Computed values

Compound & Case & Theory & Remark & Result \\
\hline
thermal (plasma-free) ALD of W on W(110), WOF4 + B2H6 chemistry & doses: 10 Pa for 2 s then 100 Pa for 10 s, with 5 s purges & a mean-field microkinetic model on optB88-vdW//rev-vdW-DF2 (worse than guessing on published processes) & this model missed its lab check; saturation is unsure, as dense layers rebuild the surface & lower limit of the ALD temperature window (scanned from 50 to 400 °C) 275 °C; ALD window upper limit (scan range 50–400 °C) 400 °C \\
thermal ALD of Pt on Pt(111) from Pt(CH3)2(CO)2, then N2H4 & doses: 10 Pa for 2 s then 100 Pa for 10 s, with 5 s purges & a mean-field microkinetic model on optB88-vdW//rev-vdW-DF2 (worse than guessing on published processes) & this model missed its lab check; the model has no sink for the precursor's carbon, so any that stays limits growth & lower limit of the ALD temperature window (scanned from 50 to 400 °C) 325 °C \\
thermal (non-plasma) ALD of Cu onto Cu(111) with sequential Cu(hfac)2 and HCOOH exposures, Cu(hfac)2 first & doses: 10 Pa for 2 s then 100 Pa for 10 s, with 5 s purges, hfac: hexafluoroacetylacetonate & a mean-field microkinetic model on rev-vdW-DF2 (worse than guessing on published processes) & this model missed its lab check; the precursor already loosens a ligand as it lands; the model has no sink for the precursor's carbon, so any that stays limits growth; the precursor may go on decomposing, so the real window may end far lower; the film may be impure; the window has gaps & lower limit of the ALD temperature window (scanned from 50 to 400 °C) 50 °C \\